Simulation summary

crystal  symmetry  functional  remark  highest zone-center phonon frequency [cm-1]
RuHfGe  P6̄m2  PET-OMAD-S (machine-learned potential)  without LO-TO splitting  258
PdAgCuS4  Imma  MACE-MPA-0 (machine-learned potential)  without LO-TO splitting  326
Ti₆MoNb  P4/mmm  MACE-MPA-0 (machine-learned potential)  without LO-TO splitting  223
Zn2ScPN4  I-4  MACE-MPA-0 (machine-learned potential)  without LO-TO splitting  795
WUN₄  P4/mmm  HSE12  without LO-TO splitting  804
Al₄NiGdGe₂  R3̄m  MACE-MPA-0 (machine-learned potential)  without LO-TO splitting  296
Ti2WFe3  P4/mmm  PBEsol  without LO-TO splitting  343
AuMgCaSi₂  I4̄m2  PBEsol  without LO-TO splitting  457
PdAgCu3  C2/c  EAM (force field)  without LO-TO splitting  230
Al₃ScZn₂O₈  Cm  MACE-MPA-0 (machine-learned potential)  without LO-TO splitting  698
Pd₅Pt  P6̄2m  MACE-MPA-0 (machine-learned potential)  without LO-TO splitting  189
Cu₃CrTe₄  P4̄3m  MACE-MPA-0 (machine-learned potential)  without LO-TO splitting  258